DFT results

r2SCAN run on diamond-cubic Ge in Fd3̄m, cubic, substitutional S next to H in an interstitial position (S_Ge–Hᵢ), at the measured lattice, charge +1, atom: Ge with 1 H at 1.53 Å and 3 Ge at 2.42 Å, 1.5 Å from the defect finished: ground-state q_Bader(Ge) = 0.24 e, defect-induced change in the Bader charge on germanium = 0.24 e